Crystal  Symmetry  Theory  Result
Y6InAl  P4/mmm  DFT (r2SCAN)  shortest Y–Al bond length 3.39 angstrom; distance between nearest yttrium atoms 3.39 angstrom; shortest Y–In bond length 3.42 angstrom
LiMgInCl6  P-31c  DFT (r2SCAN)  shortest Mg–Cl bond length 2.50 angstrom; shortest In–Cl bond length 2.53 angstrom; shortest Li–Cl bond length 2.67 angstrom
MgMnSnF6  P312  r2SCAN+U  shortest Mg–F bond length 1.99 angstrom; shortest Mn–F bond length 2.12 angstrom; shortest Sn–F bond length 2.42 angstrom
Zr3Rh2Zn  P4/mmm  DFT (r2SCAN)  shortest Zr–Rh bond length 2.83 angstrom; shortest Zr–Zn bond length 2.88 angstrom
Tb3Ga5  Pnma  DFT (r2SCAN)  distance between nearest gallium atoms 2.60 angstrom; shortest Tb–Ga bond length 2.85 angstrom
FeIr2Al3  P4/mmm  DFT (r2SCAN)  shortest Fe–Al bond length 2.47 angstrom; shortest Ir–Al bond length 2.57 angstrom
La9Ru4In5  I4/mmm  DFT (r2SCAN)  shortest La–Ru bond length 2.63 angstrom; shortest Ru–In bond length 2.77 angstrom; shortest La–In bond length 3.38 angstrom
Ti7Zn3  C2/m  DFT (r2SCAN)  distance between nearest titanium atoms 2.71 angstrom; distance between nearest zinc atoms 2.71 angstrom; shortest Ti–Zn bond length 2.81 angstrom
MnPd6Cu2  C2/m  DFT (r2SCAN)  shortest Mn–Pd bond length 2.62 angstrom; shortest Pd–Cu bond length 2.67 angstrom
La4FeO8  Cmmm  r2SCAN+U  shortest Fe–O bond length 1.80 angstrom; shortest La–O bond length 2.29 angstrom
Y4Bi3Se  Cmmm  r2SCAN+rVV10  shortest Y–Se bond length 3.03 angstrom; shortest Y–Bi bond length 3.08 angstrom
CaSeO4  P2_1/c  DFT (r2SCAN)  shortest Se–O bond length 1.62 angstrom; shortest Ca–O bond length 2.30 angstrom
Rb2CeCu3F12  Cm  DFT (r2SCAN)  shortest Cu–F bond length 1.88 angstrom; shortest Ce–F bond length 2.17 angstrom; shortest Rb–F bond length 2.91 angstrom
Au2RuCl6  C2/c  r2SCAN+rVV10  shortest Ru–Cl bond length 2.25 angstrom; shortest Au–Cl bond length 2.31 angstrom
Pr2AuP3  Pnma  DFT (r2SCAN)  distance between nearest phosphorus atoms 2.19 angstrom; shortest Au–P bond length 2.45 angstrom; shortest Pr–P bond length 2.96 angstrom
Rb3BiPa2O9  P-3m1  DFT (r2SCAN)  shortest Bi–O bond length 2.13 angstrom; shortest Pa–O bond length 2.17 angstrom; shortest Rb–O bond length 3.04 angstrom
BaCaMgCl6  P-31c  r2SCAN+rVV10  shortest Mg–Cl bond length 2.51 angstrom; shortest Ca–Cl bond length 2.71 angstrom; shortest Ba–Cl bond length 3.07 angstrom
ScZrAg6  Pmm2  DFT (r2SCAN)  distance between nearest silver atoms 2.87 angstrom; shortest Sc–Ag bond length 2.89 angstrom; shortest Zr–Ag bond length 2.90 angstrom
La3LuBeS7  P6_3  DFT (r2SCAN)  shortest Be–S bond length 2.14 angstrom; shortest Lu–S bond length 2.63 angstrom; shortest La–S bond length 2.78 angstrom
Sc3Zr4TaN8  R-3m  DFT (r2SCAN)  shortest Ta–N bond length 2.22 angstrom; shortest Sc–N bond length 2.24 angstrom; shortest Zr–N bond length 2.26 angstrom
RbBa2OsO6  P2_1/c  DFT (r2SCAN)  shortest Os–O bond length 1.86 angstrom; shortest Ba–O bond length 2.61 angstrom; shortest Rb–O bond length 2.71 angstrom
MgRh6GeAs3  P-6m2  DFT (r2SCAN)  shortest Rh–As bond length 2.40 angstrom; shortest Rh–Ge bond length 2.53 angstrom; shortest Mg–As bond length 2.97 angstrom
Mg8RuPt2  Immm  DFT (r2SCAN)  shortest Mg–Pt bond length 2.73 angstrom; shortest Mg–Ru bond length 2.78 angstrom; distance between nearest magnesium atoms 2.80 angstrom
Mg4AuIn2  I4/mmm  DFT (r2SCAN)  shortest Mg–Au bond length 2.75 angstrom; shortest Mg–In bond length 3.13 angstrom
Ba2NdRuO6  Fm-3m  DFT (r2SCAN)  shortest Ru–O bond length 1.95 angstrom; shortest Nd–O bond length 2.31 angstrom; shortest Ba–O bond length 3.02 angstrom
HfMnZn4  F-43m  DFT (r2SCAN)  distance between nearest zinc atoms 2.51 angstrom; shortest Hf–Zn bond length 2.94 angstrom; shortest Mn–Zn bond length 2.94 angstrom
WFe2B4  Immm  DFT (r2SCAN)  distance between nearest boron atoms 1.78 angstrom; shortest Fe–B bond length 2.10 angstrom; shortest W–B bond length 2.34 angstrom
Sn2(OH)2Cl6·5H2O  C2/c  r2SCAN+rVV10  shortest O–H bond length 0.97 angstrom; shortest Sn–O bond length 2.08 angstrom; shortest H–Cl bond length 2.31 angstrom; shortest Sn–Cl bond length 2.37 angstrom
La3Ni7Al2  R-3m  DFT (r2SCAN)  shortest Ni–Al bond length 2.42 angstrom; distance between nearest nickel atoms 2.51 angstrom; shortest La–Ni bond length 3.03 angstrom; shortest La–Al bond length 3.04 angstrom
La4Ce3TbN8  R-3m  DFT (r2SCAN)  shortest Ce–N bond length 2.52 angstrom; shortest Tb–N bond length 2.52 angstrom; shortest La–N bond length 2.64 angstrom
Ba3Pd4In4  I-43m  DFT (r2SCAN)  shortest Pd–In bond length 2.66 angstrom; shortest Ba–In bond length 3.45 angstrom
FrCeS2  P6_3/mmc  r2SCAN+rVV10  shortest Ce–S bond length 2.88 angstrom; shortest Fr–S bond length 3.57 angstrom